{"compound": "RbNaZnS2", "space_group": "C2/c", "method": "PBEsol", "remark": "without LO-TO splitting", "highest zone-center phonon [cm-1]": 326}
{"compound": "ordered Ta0.5Nb0.5Au", "space_group": "P4/mmm", "method": "PBEsol", "remark": "without LO-TO splitting", "highest zone-center phonon [cm-1]": 196}
{"compound": "Ca1 In1 N1 Sr2", "space_group": "P4/mmm", "method": "MACE-MPA-0 (machine-learned potential)", "remark": "without LO-TO splitting", "highest zone-center phonon [cm-1]": 319}
{"compound": "O5 Rb2 S1 Se1", "space_group": "P1", "method": "r2SCAN", "remark": "without LO-TO splitting", "highest zone-center phonon [cm-1]": 1112}
{"compound": "δ-AuSn", "space_group": "P63/mmc", "system": "-0.5% uniaxial strain along [0001]", "method": "GAM", "remark": "without LO-TO splitting", "highest zone-center phonon [cm-1]": 126}
{"compound": "Cu1 Sn1 Zr1", "space_group": "P63mc", "method": "LDA", "remark": "without LO-TO splitting", "highest zone-center phonon [cm-1]": 230}
{"compound": "Pb2 Pt1 S6", "space_group": "C2/m", "method": "r2SCAN+rVV10", "remark": "without LO-TO splitting", "highest zone-center phonon [cm-1]": 336}
{"compound": "Al5P4As", "space_group": "I-4m2", "method": "PET-OMAD-S (machine-learned potential)", "remark": "without LO-TO splitting", "highest zone-center phonon [cm-1]": 466}
{"compound": "ordered In0.625Al0.375Sb", "space_group": "R3m", "method": "r2SCAN", "remark": "without LO-TO splitting", "highest zone-center phonon [cm-1]": 320}
{"compound": "Al3 Mo1 Sc4", "space_group": "I4/mmm", "method": "PBEsol", "remark": "without LO-TO splitting", "highest zone-center phonon [cm-1]": 327}
{"compound": "In1 Mg2 N1", "space_group": "P63/mmc", "method": "PET-MAD-S 1.6 (machine-learned potential)", "remark": "without LO-TO splitting", "highest zone-center phonon [cm-1]": 493}
{"compound": "Cu3 Se3 Ta1 Te1", "space_group": "R3m", "method": "PBEsol", "remark": "without LO-TO splitting", "highest zone-center phonon [cm-1]": 277}
{"compound": "TiRuCN", "space_group": "R-3m", "method": "PET-OMAD-S (machine-learned potential)", "remark": "without LO-TO splitting", "highest zone-center phonon [cm-1]": 655}
{"compound": "H2InBr5", "space_group": "P1", "system": "on the lattice of H2GaBr5", "method": "r2SCAN+D3(BJ)", "remark": "without LO-TO splitting", "highest zone-center phonon [cm-1]": 2389}
{"compound": "Cs5AuO2Se", "space_group": "P4/mmm", "system": "on the lattice of Cs5AuO2Te", "method": "r2SCAN", "remark": "without LO-TO splitting", "highest zone-center phonon [cm-1]": 565}
{"compound": "Al3PAs2", "space_group": "I-4m2", "method": "PET-MAD-S 1.6 (machine-learned potential)", "remark": "without LO-TO splitting", "highest zone-center phonon [cm-1]": 428}
{"compound": "TaNbCr4", "space_group": "F-43m", "system": "on the lattice of HfNbCr4", "method": "MACE-MPA-0 (machine-learned potential)", "remark": "without LO-TO splitting", "highest zone-center phonon [cm-1]": 268}
{"compound": "Ag2 Au1 Zn3", "space_group": "R-3m", "method": "MACE-MPA-0 (machine-learned potential)", "remark": "without LO-TO splitting", "highest zone-center phonon [cm-1]": 269}
{"compound": "SrAuCuSi2", "space_group": "I-4m2", "system": "+0.8% uniaxial strain along [001]", "method": "r2SCAN", "remark": "without LO-TO splitting", "highest zone-center phonon [cm-1]": 354}
{"compound": "Al2 P1", "space_group": "P-3m1", "method": "HSE06", "remark": "without LO-TO splitting", "highest zone-center phonon [cm-1]": 376}
{"compound": "Cu2 Mg1 Sr1 Zn2", "space_group": "P-3m1", "method": "PBEsol", "remark": "without LO-TO splitting", "highest zone-center phonon [cm-1]": 256}
{"compound": "F6 Ni1 Sr1", "space_group": "R-3m", "method": "HSE06", "remark": "without LO-TO splitting", "highest zone-center phonon [cm-1]": 645}
{"compound": "Co2 Ta3 W1", "space_group": "Fmm2", "system": "-0.75% biaxial strain in the (001) plane", "method": "r2SCAN", "remark": "without LO-TO splitting", "highest zone-center phonon [cm-1]": 361}
{"compound": "Al1 Ga5 P6", "space_group": "P3m1", "method": "PBEsol", "remark": "without LO-TO splitting", "highest zone-center phonon [cm-1]": 452}